DFT results

Crystal	Symmetry	System	Method	Remark	Electron affinity [eV]	experiment
laurionite-type HPbOBr	-	(100) face, 10.9 Å film	r²SCAN	-	3.54	-
Sb2SeTe2	Pm, No. 6	sheet, 1 layer	PBE+D3(BJ)	doubtful	4.41	-
hafnium(IV) oxide (HfO2)	P21212, No. 18	(010) face, 7.7 Å film	PBEsol	-	1.71	HfO2 (phase not stated): electron affinity = 2.5 eV
thortveitite-type magnesium diarsenate	C2/m, No. 12	(110) face, 5.2 Å film	r²SCAN	-	4.29	-
Sn2SSe3	P21/m	sheet, 3 layers	PBE0@PBE	doubtful	4.83	-
Bi2Sb2Se3Te3	Cm	(010) surface, 4.2 Å film	PBE	-	3.47	-
ordered Sc0.6In0.4N	C2/m, No. 12	(100) face, 14.0 Å film	PBEsol	-	3.59	-
rhombohedral dibismuth triselenide	-	sheet, 2 layers	LDA	-	5.43	-